## BaCa₂(AsO₄)₂ in R3̄, gap: HSE06, wavelength: 589, thickness: 500
r²SCAN with independent particles and HSE06's gap, where absorption reaches 1 per μm results
remark: by direct transitions alone, 0.15 eV above the indirect gap
absorption onset (α = 1 μm⁻¹): 6.17 eV